{"formula": "magnesium manganese chromium selenide (MgMnCr4Se8)", "sg": "I-4m2, No. 119", "xc": "PBEsol+DMFT", "largest local d moment surviving at long times in the paramagnet [μB]": 4.749, "largest instantaneous d-shell magnetic moment [μB]": 4.777}
{"formula": "intermetallic BaAu", "sg": "Pnma, No. 62", "xc": "rMS-RPBEl", "calculated energy band gap [eV]": 0.00}
{"formula": "Pd5PtGeSi2", "sg": "Amm2, No. 38", "case": "(010) surface plane, t_film = 16.7 Å", "xc": "SevenNet-l3i5 (machine-learned potential)", "surface energy per unit area [J/m²]": 1.22}
{"formula": "indium gallium nitride (In2GaN3)", "sg": "R3, No. 146", "case": "neutral vacancy on the In sublattice (V_In) (site 1 of 2), cell size N_atoms = 24", "xc": "r²SCAN-L", "net spin magnetic moment per cell [μB]": 3, "highest spin magnetic moment among all atomic sites [μB]": 0.512}
{"formula": "intermetallic MgNi2Ga", "sg": "P4/mmm, No. 123", "case": "(110) surface plane, t_film = 6.2 Å", "xc": "GGA-PBEsol", "surface energy per unit area [J/m²]": 1.39}
{"formula": "InGeI3", "sg": "Cmcm", "case": "(110) surface, 4.1 Å film", "xc": "vdW-DF3-opt1", "remark": "doubtful: the cell's symmetry or starting geometry may have kept it from a lower structure", "EA [eV]": 4.91}
{"formula": "YGeBi", "sg": "Cmcm, No. 63", "xc": "r²SCAN+rVV10+SOC", "electronic density of states near the Fermi level (within about 0.2 eV) [states/eV per atom]": 0.314}
{"formula": "niobium tungsten titanium oxide (Nb2WTiO8)", "sg": "Cmmm, No. 65", "case": "(010) surface plane, t_film = 3.4 Å", "xc": "GGA-PBEsol", "WF [eV]": 5.42}
{"formula": "BiSb3S6", "sg": "P21/m, No. 11", "xc": "HSE", "E_f [eV/atom]": -0.27}
{"formula": "V8Mo", "sg": "I4/mmm", "case": "(100) surface, 4.5 Å film", "xc": "GGA-PBEsol", "electronic density of states near the Fermi level (within about 0.2 eV) [states/eV per atom]": 0.963}
{"formula": "tin telluride (Sn3Te4)", "sg": "R-3m, No. 166", "case": "substitutional Bi on the Sn site (Bi_Sn) (site 2 of 2), 1/12 substitution", "xc": "HSEsol", "electronic density of states near the Fermi level (within about 0.4 eV) [states/eV per atom]": 0.425}
{"formula": "intermetallic Ti12PtIn3", "sg": "P4/mmm, No. 123", "case": "neutral vacancy on the In sublattice (V_In) (site 2 of 2), cell size N_atoms = 32", "xc": "r²SCAN", "electronic density of states near the Fermi level (within about 0.4 eV) [states/eV per atom]": 1.385}
{"formula": "titanium molybdenum germanide (TiMoGe4)", "sg": "C2/m, No. 12", "case": "neutral vacancy on the Mo sublattice (V_Mo), pure-element reservoirs, 36-atom supercell", "xc": "MACE-MPA-0 (machine-learned potential)", "defect formation energy [eV]": 1.70}
{"formula": "Cd6S2Se3Te", "sg": "P31m, No. 157", "xc": "Stillinger-Weber (force field)", "B_0 [GPa]": 54}
{"formula": "calcium chromium selenide (CaCr2Se4)", "sg": "P2/m, No. 10", "case": "substitutional Ti on the Cr site (Ti_Cr) (site 2 of 2), 1/8 substitution", "xc": "evGW0@r²SCAN", "remark": "doubtful", "calculated largest gap near E_F [eV]": 1.020, "calculated energy gap between occupied and unoccupied states [eV]": 1.020}
{"formula": "Sn2BaF5I", "sg": "Pmma, No. 51", "case": "neutral vacancy on the F sublattice (V_F) (site 2 of 3), cell size N_atoms = 36", "xc": "r²SCAN", "displacement d_max of the most displaced host atom [Å]": 0.254}